Within PBE+D3(BJ), a 2D slab of MnBiSbTe$_4$ [R3m] (2 layers) is found to have an ionisation energy of 4.36 eV.
Within PBEsol, the (110) surface of TiNiSi [F-43m] (7.8 Å film) is found to have an ionisation energy of 4.14 eV.
Within vdW-DF-C09, ZrTiO$_4$(001) [P2/c] (5.2 Å film) is found to have an ionisation energy of 6.03 eV.
Within HSE06@PBE, beta-Si$_3$N$_4$(0001) (4.4 Å film) is found to have an ionisation energy of 6.75 eV.
A sheet of WMoS4 [Pm] (1 layer) was studied in LDA, where its ionisation energy equals 6.05 eV.
Within PBEsol, Al$_2$NP(11-20) [P3m1] (15.7 Å film) is found to have an ionisation energy of 4.94 eV.
Within r2SCAN+D3(BJ), a 2D slab of alpha-PtO$_2$ [P-3m1] (1 layer) is found to have an ionisation energy of 7.33 eV.
A 2D slab of Sn$_2$S$_3$Se [Pm] (3 layers) was studied in PBE+D3(BJ) (remark: doubtful), where its ionisation energy equals 5.98 eV.
Within revPBE, the (11-20) surface of CdZnSSe [P3m1] (4.1 Å film) is found to have an ionisation energy of 6.04 eV.
Within PBE, a 2D slab of MoSeTe [P-3m1] (2 layers) is found to have an ionisation energy of 4.17 eV.
A 2D slab of Hf$_3$Zr$_2$S$_{10}$ [C2/m] (1 layer) was studied in rev-vdW-DF2, where its ionisation energy equals 6.57 eV.
Within PBE+D3(BJ), a 2D slab of WMoSe$_4$ [C2/m] (1 layer) is found to have an ionisation energy of 5.17 eV.
Within PBE, the (110) surface of LiH [Fm-3m] (12.6 Å film) is found to have an ionisation energy of 4.32 eV.
PdS$_2$(010) [Pbca] (8.4 Å film) was studied in PBEsol, where its ionisation energy equals 4.94 eV.
Within HSE06@PBE, ferroelectric LiNbO$_3$(11-20) (5.1 Å film) is found to have an ionisation energy of 7.52 eV.
Within PBEsol+U, a (010)-oriented slab of Cd$_2$SnO$_4$ (about 10 Å thick) is found to have an ionisation energy of 5.97 eV.